Compound, Space group, Case, Theory, Remark, Result
Pb2SnSTe2, I4/mmm, at 3 GPa, HSE06 hybrid DFT, -, theoretical bandgap 0.36 eV
B4P2BiSb, P3m1, -, rSCAN, doubtful: it includes the strain energy of another functional's geometry, formation enthalpy 0.26 eV/atom
Li2CdSTe, P3m1, +3% biaxial strain in the (0001) plane, HSE06 hybrid DFT, -, strain perpendicular to the (0001) plane -2.118 %
C40H60N2O6, P-1, at 1 GPa, PET-OMAD-S+D3(BJ) (machine-learned potential), without LO-TO splitting, ω_max(Γ) 3142 cm^-1
VMn8, I4/mmm, -, PET-OMat-S (machine-learned potential), without LO-TO splitting, ω_max(Γ) 273 cm^-1
Ti3Ni2Zn, P4/mmm, -, PET-OMat-S (machine-learned potential), -, stiffness matrix element C44 54.62 GPa; ν (Hill average) 0.374; polycrystalline longitudinal sound velocity 5.420 km s⁻¹; aggregate shear-wave velocity V_S 2.430 km s⁻¹; Debye temperature from elastic constants 336.7 K
Hf2ZrGeO8, Cmmm, -, DFT (PBEsol), -, volume 11.7 A^3/atom
Ta6CN5, Amm2, -, r2SCAN meta-GGA, -, formation enthalpy -1.23 eV/atom